Computed values

When Sn7Si [I-42m] is calculated with DFT (LDA) (remark: doubtful: the cell and its end members may not have kept one structure), the enthalpy of mixing ΔH_mix with respect to pure I41/amd tin and I41/amd silicon is 55.56 meV per atom. We ran PET-OMAD-S (machine-learned potential) on tetragonal Sn3Si5 [I-42m] (remark: doubtful: the cell and its end members may not have kept one structure) and found that its enthalpy of mixing ΔH_mix with respect to pure I41/amd tin and I41/amd silicon is 177.5 meV per atom. When tetragonal SnSi3 [I-42d] is calculated with vdW-DF-cx (remark: doubtful: the cell and its end members may not have kept one structure), the enthalpy of mixing ΔH_mix with respect to pure I41/amd tin and I41/amd silicon is 115.0 meV per atom.